When a Cr2Ag2SbS6(010) slab (C2/m) (10.7 Å film) is calculated with PBEsol+U+SOC (remark: doubtful: it includes the strain energy of another functional's geometry), the surface energy is 0.57 J/m^2.
We ran LDA on a nanosheet of SbSe2 (P-3m1) (2 layers) and found that its workfunction is 5.45 eV.
When a (11-20) slab of strontium gold phosphide (SrAuP) (P-6m2) (8.5 Å film) is calculated with HSE06 (remark: doubtful: it includes the strain energy of another functional's geometry), the surface energy is 0.78 J/m^2.
When hafnium antimonide (HfSb3) (Cmcm) is calculated with OFR2 (remark: doubtful: it includes the strain energy of another functional's geometry), the formation enthalpy is -0.31 eV atom⁻¹.
We ran HSE06 on In3GaSeS3 (Pm) and found that its calculated largest gap near E_F is 2.511 eV and its calculated electronic gap between occupied and empty levels is 2.511 eV.
We ran PBEsol on Y4ON (F222) and found that its density of states within about 0.4 eV of the Fermi energy is 0.765 states/eV per atom and its mixing enthalpy with respect to I41/amd Y2O and I41/amd Y2N is -12.29 meV/atom.
When a substitutional bromine impurity at the tellurium site in Ag3SiTe4 (I-42m) (1 in 16) is calculated with HSE06 (remark: doubtful: it includes the strain energy of another functional's geometry), the substitutional energy is -1.00 eV.
When Ti12AlCd3P2 (P-6) is calculated with PBEsol, the V/N is 16.6 A^3/atom.
When Pt5S5Se4Te (P3m1) is calculated with HSE06+D3(BJ), the density of states within about 0.4 eV of the Fermi energy is 0.171 states/eV per atom.
When a neutral As vacancy (site 2 of 2) in Y4BiAs2Se (P2/m) (32-atom cell, from the pure elements) is calculated with PBEsol, the E_form is 3.85 eV.
When a substitutional gallium impurity at the germanium site in zirconium copper aluminum germanide (Zr3CuAl3Ge2) (P-62m) (1 in 6) is calculated with PET-OMAD-S (machine-learned potential), the substitutional energy is 0.14 eV.
When a (10-10) slab of Sr-Au-Cu-Ga compound SrAu4CuGa2 (R-3m) (5.1 Å film) is calculated with r2SCAN, the mean nearest-neighbour (NN) spacing is 2.654 angstrom, the slab thickness d between the centres of the outermost atoms is 3.290 angstrom and the closest atom–atom distance is 2.551 angstrom.
When a substitutional lutetium impurity at the yttrium site (next to 3 S and 3 Se) in Y8CSe3S4 (R-3m) (1 in 16) is calculated with r2SCAN+D3(BJ)-ATM, the density of states within about 0.4 eV of the Fermi energy is 0.329 states/eV per atom.
When a neutral indium self-interstitial in scandium indium nitride (Sc2InN) (R-3m) (28-atom cell) is calculated with r2SCAN, the maximum host-atom displacement is 0.663 angstrom.
When Mg6SSe5 (C2/m) is calculated with N12 (remark: doubtful), the average electron effective mass is 0.30 m_0.
We ran rev-vdW-DF2 on a (110) slab of Sr-Mg-Sn compound Sr2MgSn (Fm-3m) (17.0 Å film) (remark: doubtful: it includes the strain energy of another functional's geometry) and found that its surface energy is 0.58 J/m^2.
We ran OFR2 on Hf2Pd2Au (Cmcm) (remark: doubtful: it includes the strain energy of another functional's geometry) and found that its formation enthalpy is -0.72 eV atom⁻¹.
When a (10-10) slab of Ru-Ir compound Ru3Ir (P63/mmc) (9.3 Å film) is calculated with r2SCAN+rVV10, the workfunction is 5.15 eV.
We ran HSE06 on a neutral vacancy on the arsenic sublattice in Al2PAs (P-4m2) (32-atom cell) and found that its calculated largest gap near E_F is 0.571 eV, its calculated electronic gap between occupied and empty levels is 0.328 eV, its M_tot per cell is 0.999 μ_B and its maximum local spin moment is 0.042 μ_B.
When H substituting for O in Ba2ZrSnO6 (I4/mmm) (1 in 18) is calculated with PBEsol (remark: doubtful), the M_tot per cell is 0.111 μ_B and the maximum local spin moment is 0.019 μ_B.
We ran optPBE-vdW on a neutral vacancy on the platinum sublattice in Pt-Au-Cu compound Pt2AuCu9 (P4/mmm) (48-atom cell) and found that its density of states within about 0.4 eV of the Fermi energy is 0.321 states/eV per atom.
When the Hf-Ni-Ga compound HfNi4Ga3 (P4/mmm) is calculated with r2SCAN, the V/N is 12.9 A^3/atom.
When a substitutional boron impurity at the carbon site in yttrium cobalt carbide (YCoC) (P42/mmc) (1 in 8) is calculated with HSEsol, the density of states within about 0.4 eV of the Fermi energy is 0.219 states/eV per atom, the spin polarization around the Fermi energy is 19.80 %, the M_tot per cell is 13.02 μ_B and the maximum local spin moment is 1.883 μ_B.
We ran HSE06 on a (10-10) slab of titanium gold arsenide (Ti6AuAs2) (P-62m) (6.1 Å film) and found that its density of states within about 0.2 eV of the Fermi energy is 0.887 states/eV per atom.